Compound & Case & Method & Remark & Result \\
\hline
clean tungsten (110) surface & reaction MoCl5 → MoCl4* + Cl* at a full inhibitor layer of pentanenitrile (bound by BuCN → C5H8N* + ½ H2; 2.7 per nm²), lateral cell area 1.48 nm², under 10 Pa of gas & transition-state theory on optB88-vdW//r2SCAN+rVV10 & not checked against measurements; an unconfirmed saddle; the inhibitors move aside, over an unknown barrier; with estimated vibrations & log10 of the rate constant from the adsorbed state in s⁻¹ at 400 °C 9.3 \\
amorphous SiO$_{2}$ with 4.1 OH/nm² & reaction O-[C4H12NSi]* + Hf(MeCp)2Me(OMe) → O-Hf(MeCp)2(OMe)* + [C4H12NSi]Me (Hf(MeCp)2Me(OMe) = methoxo(methyl)bis(methylcyclopentadienyl)hafnium) at a full inhibitor layer of bis(dimethylamino)dimethylsilane (bound by SiMe2(NMe2)2 + H* → SiC4H12N* + C2H7N; 2.1 per nm²), lateral cell area 1.45 nm², under 10 Pa of gas & transition-state theory on rev-vdW-DF2//r2SCAN+rVV10 & not checked against measurements; a higher saddle may lie on the way; an unconfirmed saddle; one patch of a glass that a learned potential made; the slab has a lower form; with estimated vibrations & log10 of the rate constant from the adsorbed state in s⁻¹ at 250 °C -14.9 \\
amorphous Al2O3 with 7.2 OH per nm² & reaction O-H* + MoCp2H2 → O-MoH2(C5H5)* + CpH (MoCp2H2 = bis(cyclopentadienyl)dihydridomolybdenum) at a full inhibitor layer of (dimethylamino)trimethylsilane (bound by SiMe3(NMe2) + H* → SiC3H9* + C2H7N; 2.7 per nm²), 1.11 nm² cell, gas at 10 Pa & transition-state theory on HSE06-D3(BJ)//r2SCAN+rVV10 & not checked against measurements; from a constrained structure, not a true saddle; one patch of a glass that a learned potential made; the slab has a lower form; with estimated vibrations & log10 of the rate constant from the adsorbed state in s⁻¹ at 250 °C -32.9 \\
clean ruthenium (0001) surface & reaction MoCl5 → MoCl4* + Cl* at a full inhibitor layer of acetic acid (bound by AcOH → C2H3O2* + ½ H2; 7.6 per nm²), less one molecule per cell,, lateral cell area 1.57 nm², under 10 Pa of gas & transition-state theory on optB88-vdW//r2SCAN+rVV10 & not checked against measurements; from a constrained structure, not a true saddle; the adsorbed precursor is ionized, so this holds only at about one per cell; the inhibitors move aside, over an unknown barrier; the top may be a constrained point on the way into the layer; with estimated vibrations & log10 of the rate constant from the adsorbed state in s⁻¹ at 400 °C 6.1 \\
clean platinum (111) surface & reaction Hacac → C5H7O2* + H* (by C-H scission, with further changes of bonds; Hacac = acetylacetone (enol)), lateral cell area 1.07 nm², under 10 Pa of gas & transition-state theory on rev-vdW-DF2//r2SCAN+rVV10 & this method missed its lab check on sticking probabilities; its electronic state is in doubt; with estimated vibrations & log10 of the rate constant from the adsorbed state in s⁻¹ at 250 °C 7.2 \\
amorphous HfO$_{2}$ with 6.7 OH/nm² & reaction [C2H5O]* + Hf(NMe2)4 → NMe2* + [C2H5O]Hf(NMe2)3 (Hf(NMe2)4 = tetrakis(dimethylamido)hafnium) at a full inhibitor layer of ethanol (bound by EtOH + OH* → C2H5O* + H2O; 5.9 per nm²), less one molecule per cell,, lateral cell area 1.19 nm², under 10 Pa of gas & transition-state theory on ωB97M-V//r2SCAN+rVV10 & not checked against measurements; a higher saddle may lie on the way; an unconfirmed saddle; one patch of a glass that a learned potential made; with estimated vibrations & log10 of the rate constant from the adsorbed state in s⁻¹ at 250 °C -10.7 \\
clean molybdenum (110) surface & reaction Ru(EtCp)2 → Ru(EtCp)* + EtCp* (Ru(EtCp)2 = bis(ethylcyclopentadienyl)ruthenium) at a full inhibitor layer of butanethiol (bound by BuSH → C4H9S* + ½ H2; 5.9 per nm²), lateral cell area 1.54 nm², under 10 Pa of gas & transition-state theory on rev-vdW-DF2//r2SCAN+rVV10 & not checked against measurements; from a constrained structure, not a true saddle; the inhibitors move aside, over an unknown barrier; with estimated vibrations & log10 of the rate constant from the adsorbed state in s⁻¹ at 250 °C -65.7 \\
hydroxylated monoclinic ZrO2(-111), with 4.5 bridging OH per nm² & reaction Ru(tmm)(CO)3 → Ru(tmm)(CO)2* + CO (Ru(tmm)(CO)3 = tricarbonyl(trimethylenemethane)ruthenium) at a full inhibitor layer of butanethiol (bound by BuSH + OH* → C4H9S* + H2O; 3.0 per nm²), 1.33 nm² cell, gas at 10 Pa & transition-state theory on ωB97M-V//r2SCAN+rVV10 & not checked against measurements; an unconfirmed saddle; with estimated vibrations & log10 of the rate constant from the adsorbed state in s⁻¹ at 250 °C -6.0 \\
bare TiN(100) slab & reaction [C4H7O]* + HfCl4 → Cl* + [C4H7O]HfCl3* at a full inhibitor layer of butanal (bound by butanal → C4H7O* + ½ H2; 5.6 per nm²), lateral cell area 1.78 nm², under 10 Pa of gas & transition-state theory on optB88-vdW//r2SCAN+rVV10 & not checked against measurements; from a constrained structure, not a true saddle; with estimated vibrations & log10 of the rate constant from the adsorbed state in s⁻¹ at 250 °C -0.9 \\
clean copper (111) surface & reaction [C4H9S]* + Ru(tmm)(CO)3 → [C4H9S]Ru(tmm)(CO)2* + CO (Ru(tmm)(CO)3 = tricarbonyl(trimethylenemethane)ruthenium) at a full inhibitor layer of butanethiol (bound by BuSH → C4H9S* + ½ H2; 6.1 per nm²), lateral cell area 1.48 nm², under 10 Pa of gas & transition-state theory on rev-vdW-DF2//r2SCAN+rVV10 & not checked against measurements; from a constrained structure, not a true saddle; with estimated vibrations & log10 of the rate constant from the adsorbed state in s⁻¹ at 250 °C -60.9 \\
amorphous Si2N2O with 1.7 NH2, 3.4 OH and 3.4 NH per nm² & reaction N-H* + Si2H6 → N-SiH3* + SiH4, 1.18 nm² cell, gas at 10 Pa & transition-state theory on rev-vdW-DF2//r2SCAN+rVV10 & this method missed its lab check on sticking probabilities; its edge-sharing tetrahedra may be unusually reactive; one patch of a glass that a learned potential made; the slab has a lower form; with estimated vibrations & log10 of the rate constant from the adsorbed state in s⁻¹ at 250 °C -3.3 \\
amorphous WO$_{3}$ slab with a surface OH density of 4.1 per nm², modeling the native oxide on tungsten & reaction pyridine → C5H4N* + H* (by C-H scission), lateral cell area 1.46 nm², under 10 Pa of gas & transition-state theory on optB88-vdW//r2SCAN+rVV10 & r2SCAN+rVV10 missed its lab check on sticking probabilities; a lower path may exist; one patch of a glass that a learned potential made; with estimated vibrations & log10 of the rate constant from the adsorbed state in s⁻¹ at 250 °C -12.0 \\